r2SCAN meta-GGA run on Sb3Al3P5As [No. 25] (remark: doubtful: it includes the strain energy of another functional's geometry) finished: formation energy = 0.0 eV/atom
PET-OMat-S (machine-learned potential) run on VNBr [No. 65] finished: formation energy = -0.4 eV/atom
PW91 run on beta-molybdenum disilicide (remark: doubtful: it includes the strain energy of another functional's geometry) finished: formation energy = -0.4 eV/atom [measured: MoSi2 (tetragonal, I4/mmm): formation enthalpy -131.9 kJ/mol]
MACE-MPA-0+D3(BJ) (machine-learned potential) run on MgSn3Zn2O6 [No. 6] finished: formation energy = -1.5 eV/atom
optB86b-vdW run on Ca2ZnO3 [No. 187] finished: formation energy = -2.5 eV/atom
SCAN run on Ru2MoSi6 [I4/mmm] (remark: doubtful: it includes the strain energy of another functional's geometry) finished: formation energy = -0.3 eV/atom
GGA-PBE run on Cd4S3Se [No. 156] finished: formation energy = -0.6 eV/atom
GGA-PBEsol run on GaAl7P8 [No. 160] finished: formation energy = -0.6 eV/atom
LAK run on Hf3PtS3Se5 [P3m1] (remark: doubtful: it includes the strain energy of another functional's geometry) finished: formation energy = -1.3 eV/atom
GGA-PBE run on BaMn6Ni3P5 [No. 194] finished: formation energy = -0.5 eV/atom
GGA-PBE run on Mn2ZnCuIn8 [No. 89] finished: formation energy = 0.1 eV/atom
GGA-PBEsol run on Hf5CN4 [No. 166] finished: formation energy = -2.0 eV/atom